Calculated properties

PBE0-D3(BJ) predicts that the gas-phase reaction AsH2(vinyl) → AsH2 + vinyl has a reactant As-C distance to the leaving group of 1.943 angstrom, an overall Wiberg-Mayer bond order between the leaving ligand and the rest of the complex of 0.99, a k_rel (relaxed force constant) of the bond undergoing dissociation of 265 N/m, a Bader charge of the leaving ligand in the reactant of -0.31 e and an electronic dissociation energy to unrelaxed fragments of 325 kJ mol⁻¹.